Formula, Case, Theory, "Mean Al charge state from Bader partitioning, positive for electron loss [e]"
w-AlN with 12.5% of the cation sites occupied by Mg and 12.5% by Hf (dopants filling adjacent c-planes in sequence), "supercell of Al36Mg6Hf6N48, σij = 0 for all components", r2SCAN+rVV10, 2.50